First-principles data

## single Re atom on freestanding 1H-WS2 monolayer with two adjacent S vacancies in the top S layer, adsorption geometry, approach from the underside
r²SCAN+rVV10 results
Bader charge of Re: 0.73 e
Hirshfeld magnetic moment of Re: 0.07 Bohr magnetons
net spin moment: 1 Bohr magnetons
nearest-neighbour Re–W distance: 2.21 Å
nearest-neighbour Re–S distance: 2.25 Å

## transfer of one hydrogen atom from AlH(CH3)2* to the surface, leaving Al(CH3)2*, on Cl-modified NiAl(110) (Al/Ni-terminated, 7.5 preadsorbed Cl/nm²), slab cell with a surface area of 0.94 nm²
harmonic transition-state theory on rev-vdW-DF2 results
remark: this method missed its lab check on clean surfaces' barriers; the layer rearranges into a higher form than its reference, and a lower one may exist; the saddle has no imaginary mode on a rigid slab; the saddle is mainly another motion than the bond's breaking
log10 k_fwd (s⁻¹) at 200 °C: 11.6
log10 k_fwd (s⁻¹) at 300 °C: 11.8
log10 k_fwd (s⁻¹) at 400 °C: 11.9
log10 of the reverse reaction rate per site in s⁻¹ at unit coverages and 300 °C: 9.5